According to r2SCAN, NiPtRu2 (space group #156) (biaxial ε∥ = -0.5%, (0001) plane) has an εzz (z normal to the (0001) plane) of 0.416 %.
At the rev-vdW-DF2 level, HfWS4 (space group #187) (biaxial ε∥ = -0.8%, (0001) plane) shows an εzz (z normal to the (0001) plane) of 0.254 %.